Calculated properties

At the r²SCAN level, SrRuSn3 intermetallic (I4mm, no. 107) shows a nearest-neighbour Ru–Sn distance of 2.53 Å and a nearest-neighbour Sr–Sn distance of 3.50 Å.
At the r²SCAN level, Zr2CS MAX phase (P63/mmc) shows a CIE 1976 lightness of 73, an a* value of 1, a CIE 1976 b* coordinate of 8 and a chroma (C*ab) of 8.